WC predicts that a substitutional Pd impurity at the Co site (Pd(Co)) (site 2 of 2) in RhCo2Ni3Al6 (space group Amm2) (1 in 4) (remark: doubtful) has a total spin moment per cell of 1.245 μ_B.
r²SCAN gives the (1 1 0) surface of Fe5PtPdNi3 (space group P4mm) (3.7 Å film) a D(E) averaged from about 0.2 eV below to about 0.2 eV above EF of 0.916 states/eV per atom, a spin polarisation in the vicinity of the Fermi level of -70.55 % and a maximum local spin moment of 3.285 μ_B.